First-principles data

Mg5ZnN4 (Pmmn)
functional: DFT-HSE06
lattice thermal conductivity in its best direction at 300 K by the Boltzmann equation in HSE06: 7.99 W/(m K)

WC-type NV, (112̄1) face
functional: DFT-r2SCAN
surface energy: 3.63 J/m²